DFT results

[r2SCAN+rVV10] NaCl(100)/CdSnP2(100) interface: interfacial work of separation = 0.144 J/m2, minimum atom–atom distance between film and substrate = 2.72 Å, interface dipole barrier = -0.541 eV
[r2SCAN+rVV10] V2AlC(0001)/ZnF2(100) interface, fit 2: minimum atom–atom distance between film and substrate = 2.04 Å, interface dipole barrier = -0.959 eV